Computed values

compound & symmetry & system & experimental value & functional & remark & me* [mₑ] \\
\hline
rhombohedral barium metatitanate & - & -3% uniaxial strain along [0001] & unstrained BaTiO3 (P4mm): electron mass = 6.5 m_e & revPBE & doubtful: the result may have an error that comes from the set-up or the analysis & 1.30 \\
t-zirconium(IV) oxide & - & +1.5% shear strain between [001] and [100] & - & PBE & - & 0.82 \\
Cs4Au6S5 & P31m & at 2 GPa & - & PBEsol & - & 0.59 \\
TiGeSiO6 & P2, #3 & -3.6% uniaxial strain along [001] & - & PBEsol & doubtful & 3.10 \\
SnSiO4 & I41md, #109 & - & - & PBEsol & - & 0.28 \\
α-GeSe & Pnma & - & - & MS2 & - & 0.23 \\
NiNa2F6 & Fm-3m, #225 & - & - & PW91 & - & 1.93 \\
cubic lead(II) titanate & Pm-3m, #221 & - & - & PW91 & doubtful & 0.71 \\
WHfLi2O6 & R3, #146 & -4.5% uniaxial strain along [0001], other dimensions held & - & PW91 & doubtful & 1.30 \\
ZnCdSe2 & Cm, #8 & -2.4% biaxial strain in the (001) plane & - & PBEsol & - & 0.07 \\
Cd3S2Se & P31m, #157 & - & - & PBEsol & - & 0.09 \\
titanium(IV) oxide (TiO2) & P3221, #154 & +1.5% biaxial strain in the (0001) plane & unstrained TiO2 (anatase, I41/amd): electron mass = 1 m_e (single crystal) & GFN1-xTB (tight binding) & - & 2.00 \\